Computed values

orthorhombic Ti₄GeN₂ [#63], neutral point defect V_N, N-rich | r²SCAN | unrelaxed formation energy 4.42 eV | change of net moment 0.0 μB
monoclinic CdMg₂Se₃ [#9], point defect Li_Cd | r2SCAN+rVV10 with HSE06 band edges (remark: further charges may be stable) | transition level above valence band (0/-1) 0.80 eV | transition level below conduction band (0/-1) 2.09 eV
2H-WSe₂, point defect Fᵢ, in the growth that favours it most | r2SCAN+rVV10 with HSE06 band edges | formation energy with Fermi level in mid gap 1.59 eV
MoO3 [Pna21], interstitial Mo | DD-RSH-CAM | transition level above valence band (+6/+5) 2.73 eV | transition level below conduction band (+6/+5) 1.17 eV
monoclinic Al₂GaSb₃ [#9], point defect V_Al, site 4a at 0.0 0.42 1.0 | r2SCAN+rVV10 with HSE06 band edges (remark: further charges may be stable) | transition level above valence band (+1/-1) 0.26 eV | transition level below conduction band (+1/-1) 1.32 eV | transition level above valence band (-1/-2) 0.53 eV | transition level below conduction band (-1/-2) 1.05 eV | transition level above valence band (-2/-3) 0.78 eV | transition level below conduction band (-2/-3) 0.80 eV
tetragonal Rh₅TiSc₂B₂ [#127], neutral point defect V_B, B-rich | r²SCAN | defect formation energy 0.91 eV
(110) orthorhombic Rh₃NdSi₂ surface [#74], top layer a half-occupied layer of Rh, then Si | r²SCAN | tensile surface stress averaged over directions 1.1 N/m
rutile TiO2 [P42/mnm], Pt on Ti's site | DD-RSH-CAM | emission width at 300 K (electron capture at charge +1) 0.69 eV
(110) orthorhombic GaY₃S₆ surface [#36], top layer S, then Y, from the bulk band edges | r²SCAN | ionization potential 5.97 eV
Na3GeTe3 [P21/c], (010) surface, ending in Na over Te and Na | r2SCAN+rVV10 | outer atoms move out from slab middle (Na) -0.41 Å
(101̄1) rhombohedral AlZnSbTe surface [#160], top layer Te, then Al and, on the other side, top layer Zn, then Sb | r2SCAN+rVV10 | mean surface energy 0.80 J/m² | mean tensile surface stress averaged over directions 0.2 N/m
polar orthorhombic ZrO₂, point defect Mgᵢ | r2SCAN with HSE06 band edges (remark: further charges may be stable) | emission width at 300 K (hole capture at charge +1) 0.66 eV
CaTiO3 [Cmcm], (110) surface, ending in 2 O over O, from the bulk band edges | HSE | ionization potential 7.28 eV
BaCaAg2As2 [P-3m1], (01-12) surface, ending in Ag over As, from the bulk band edges | r2SCAN+rVV10 | electron affinity 2.59 eV
cubic ZnNi₂Ge [#225], neutral point defect V_Ge, Ge-rich | r²SCAN (remark: ends as Ni on Ge's site beside a vacancy of Ni) | unrelaxed formation energy 1.70 eV | change of net moment 0.0 μB
AgVOF4 [P21/c], (100) surface, ending in F (out of VF) over 2 F, V (out of VF) and AgO, from the bulk band edges | HSE | ionization potential 9.22 eV